Computed values

With r²SCAN, we obtain for hexagonal Y$_{3}$Mg$_{3}$CuZn$_{2}$ in P-62m a ρ (I ∥ a) at 300 K of 62 uOhm cm and a c-axis resistivity at 300 K of 28 uOhm cm.
Calculations on tetragonal ordered Sr$_{0.5}$Ca$_{0.5}$WO$_{4}$ in I-4m2 with r²SCAN yield an average on-site IFC (Sr) of 138 N/m, an average on-site IFC (Ca) of 83 N/m, an average on-site IFC (W) of 1084 N/m and an average on-site IFC (O) of 275 N/m.